At the PBEsol+DMFT level, rhombohedral FePd₄Si₂ (R3̄m) (on the lattice of FeRh4Si2) shows a largest local d moment surviving at long times in the paramagnet of 2.504 μB and an instantaneous d-shell moment (maximum over sites) of 2.687 μB.

According to PBEsol+DMFT, tetragonal Mn₂AgSnS₄ (I4̄2m) has a largest local d moment surviving at long times in the paramagnet of 4.211 μB and an instantaneous d-shell moment (maximum over sites) of 4.283 μB.